Calculated properties

crystal, symmetry, method, result
tetragonal WNi6Cu, P4/mmm, r²SCAN, fractional change in magnetic moment per fractional change in volume 2.33; bulk modulus −V(∂P/∂V) 235 GPa
orthorhombic SrNiGe2, Cmcm, r²SCAN, worst-axis ρ0λ 25.2 ×10⁻¹⁶ Ω m²